W2Al3Ge (space group P1)
functional: r²SCAN
E_form: -0.09 eV/atom